Simulation summary

r2SCAN on r2SCAN+rVV10 geometries run on bare Ru(0001), surface Ru atom (bonded to 9 Ru, and to Hf of the adsorbate; 0.1 Å below the adsorbate-free surface's top heavy atom) beside intact adsorbed Hf(OiPr)4, coverage 0.63 per nm² finished: Bader atomic charge q(Ru) in the electronic ground state = -0.38 e, final-state partial charge on Ru from Bader analysis, including the charge of the core hole = -0.64 e